Simulation summary

Calculations on Ru4Pt2NiAl7 in P4mm, No. 99 (at 6 gigapascals) with DFT (PBEsol) yield an electronic density of states near the Fermi level (within about 0.4 eV) of 0.433 states/eV per atom.
With DFT (PBE), we obtain for ordered Sn0.5Ge0.5Pb3 in P-42m, No. 111 a crystal density of 7.382 g/cc, an avg. NN distance r_NN of 2.905 Å, a unit cell dimension a of 6.822 Å, a cell length c of 6.934 Å and a mean distance d_avg of the 4 nearest atoms from the Pb site of 2.993 Å.